PET-OMAD-S+D3(BJ) (machine-learned potential) gives GaAlSb2 (P-4m2) a volume of 27.9 Å³ per atom.
PBEsol gives Cs2NiO2(110) surface (I4/mmm) (t_film = 9.2 Å) (remark: doubtful) a magnetic moment of 0.40 μB per atom.
PBE predicts that BaAg2SnS4(001) surface (I222) (t_film = 4.2 Å) has a surface energy of 0.25 J/m².
PBE gives a sheet of Be3ZnSi4C4S4 (remark: doubtful: the cell and its end members may not have kept one structure) an energy of mixing from BeSiCS and ZnSiCS as such sheets of -2.629 meV/atom.